Computed values

Within GGA-PBE, tetragonal As2BaNi2 is found to have a formation energy of -0.67 eV per atom.
Within GGA-PBEsol, B4 zinc oxide (remark: doubtful: it includes the strain energy of another functional's geometry) is found to have a formation energy of -1.45 eV per atom. Measurements on it find a formation enthalpy of -83.7 kcal/mol, or -1.81 eV/atom (zincite, 298 K).
Within PET-MAD-S 1.6+D3(BJ) (machine-learned potential), orthorhombic ClGaTe in No. 58 is found to have a formation energy of -0.89 eV per atom.
BaSr4Al9 in R-3m was studied in PBE+D3 (remark: doubtful: it includes the strain energy of another functional's geometry), where its formation energy equals -0.29 eV per atom.
Within MACE-MPA-0 (machine-learned potential), monoclinic NiPt3Si4 in No. 6 is found to have a formation energy of -0.64 eV per atom.
Within r²SCAN, GeHf4SnN8 in Pm (remark: doubtful: it includes the strain energy of another functional's geometry) is found to have a formation energy of -1.10 eV per atom.
monoclinic Cs2Se3Si in No. 12 was studied in PET-OMat-S (machine-learned potential), where its formation energy equals -1.02 eV per atom.
Within rev-vdW-DF2, orthorhombic CoGe2Ni in No. 26 (remark: doubtful: it includes the strain energy of another functional's geometry) is found to have a formation energy of -0.31 eV per atom.